| crystal | space group | system | functional | density of states within about 0.2 eV of the Fermi level [states/eV per atom] | spin polarisation near the Fermi level [%] | largest spin moment on one atom [μB] |
|---|---|---|---|---|---|---|
| BrEu2P | R-3m | (10-10)-oriented surface, film 4.9 angstroms in thickness | GGA-PBEsol | 1.523 | 99.26 | 6.872 |